DFT results

At the r2SCAN on HSE06 geometries level, interstitial hydrogen adjacent to a silicon-site vacancy in zincblende SiC (3C polytype, charge -1, spin 1, about C3v symmetry, nucleus: C with 3 Si at 1.83 Å, with the most spin, mean of 3 alike) shows a N↑ − N↓ in the atom's Voronoi cell of 0.518 electrons.
According to DD-PBE0 on HSE06 geometries, interstitial iron in Si (charge 0, spin 1, about Td symmetry, nucleus: Si with 4 Si at 2.34 to 2.38 Å and 1 Fe at 2.40 Å, 2.4 Å from the atom with the most spin, mean of 4 alike) has a N↑ − N↓ in the atom's Voronoi cell of 0.034 electrons.
At the DFT-HSE06 level, interstitial hydrogen adjacent to a zirconium-on-silicon substitution in alpha-quartz SiO2 (charge 0, spin 1/2, about C1 symmetry, nucleus: Si with 4 O at 1.61 to 1.67 Å, 3.14 Å from the atom with the most spin) (remark: this charge is never the stable one) shows a N↑ − N↓ in the atom's Voronoi cell of 0.077 electrons, a s-projected spin magnetization within the atom's PAW sphere of 0.001 electrons, a PAW-sphere p spin population of the atom of 0.008 electrons and a d-projected spin magnetization within the atom's PAW sphere of 0.009 electrons.
According to DD-PBE0 on HSE06 geometries, Cu on Hf's site in monoclinic HfO2 [P21/c] (charge 0, spin 1/2, about C1 symmetry, nucleus: Hf with 7 O at 2.06 to 2.16 Å, 2.06 Å from the atom with the most spin) (remark: a lower, rearranged state exists) has a N↑ − N↓ in the atom's Voronoi cell of -0.017 electrons.
At the r2SCAN on HSE06 geometries level, a copper-on-gallium substitution in β-Ga2O3 [C2/m, #12] (charge -1, spin 1/2, on the Ga site with 6 O at a mean 2.00 Å, about C1 symmetry, nucleus: O with 2 Ga at 1.80 to 1.89 Å and 1 Cu at 2.05 Å, 2.05 Å from the atom with the most spin) shows a N↑ − N↓ in the atom's Voronoi cell of 0.038 electrons.
At the r2SCAN on HSE06 geometries level, antisite nitrogen on the oxygen sublattice in Si2N2O [Cmc21, #36] (charge +1, spin 1, about Cs symmetry, nucleus: Si with 1 O at 1.62 Å and 3 N at 1.71 to 1.74 Å, 3.57 Å from the atom with the most spin, mean of 2 alike) (remark: HSE06, which gave the structure, may spread the hole too far) shows a N↑ − N↓ in the atom's Voronoi cell of 0.000 electrons.
At the r2SCAN on HSE06 geometries level, interstitial hydrogen adjacent to interstitial hydrogen in rutile TiO2 (charge +1, spin 1/2, about C1 symmetry, nucleus: Ti with 6 O at 1.99 to 2.04 Å, with the most spin) (remark: this charge is never the stable one) shows a N↑ − N↓ in the atom's Voronoi cell of 0.489 electrons.
At the PBEsol on HSE06 geometries level, interstitial hydrogen adjacent to a boron-on-germanium substitution in zincblende SiGe (an ordered alloy, charge -1, spin 1/2, about C3v symmetry, nucleus: Si with 4 Ge at 2.40 to 2.41 Å, 6.79 Å from the atom with the most spin, mean of 3 alike) (remark: this charge is never the stable one; probably depends on the cell's size) shows a N↑ − N↓ in the atom's Voronoi cell of 0.002 electrons.
According to PBEsol on HSE06 geometries, a phosphorus-on-silicon substitution in HfSiO4 [I41/amd, #141] (charge 0, spin 1/2, about C2 symmetry, nucleus: Hf with 8 O at 2.11 to 2.30 Å, 3.01 Å from the atom with the most spin, mean of 2 alike) (remark: this charge is never the stable one) has a N↑ − N↓ in the atom's Voronoi cell of 0.009 electrons.
According to r2SCAN on HSE06 geometries, interstitial N in zinc-blende GaAs [F-43m] (charge 0, spin 1/2, about C2v symmetry, nucleus: Ga with 4 As at 2.46 to 2.49 Å, 6.28 Å from the atom with the most spin, mean of 2 alike) has a N↑ − N↓ in the atom's Voronoi cell of 0.009 electrons.
According to PBEsol on HSE06 geometries, a manganese-on-silicon substitution in β-Si3N4 (charge -2, spin 5/2, about Cs symmetry, nucleus: Si with 4 N at 1.65 to 1.76 Å, 3.13 Å from the atom with the most spin, mean of 2 alike) has a N↑ − N↓ in the atom's Voronoi cell of 0.020 electrons.
According to DFT-HSE06, a gold-on-zinc substitution in ZnO (charge 0, spin 1/2, about Cs symmetry, nucleus: Au with 3 O at 2.04 to 2.25 Å, part of the defect and with the most spin) has a N↑ − N↓ in the atom's Voronoi cell of 0.480 electrons, a s-projected spin magnetization within the atom's PAW sphere of 0.035 electrons, a PAW-sphere p spin population of the atom of 0.015 electrons and a d-projected spin magnetization within the atom's PAW sphere of 0.404 electrons.